Calculated properties

Calculations on the band of the antisymmetric N-H stretch of weakly hydrogen-bonded NH2 bonded to Si (2 modes per cell) at the reacting site after the step N-H* + Si(nPr)Cl3 → N-Si(nPr)Cl2* + HCl on β-Si3N4(0001) with 6.0 NH2/nm² and 6.0 NH/nm² (cell covering 1.5 square nanometres) with rev-vdW-DF2 (remark: such values missed their lab check in r2SCAN+rVV10; the product may have lower forms) yield a harmonic wavenumber (intensity-weighted mean) of 3493 cm-1.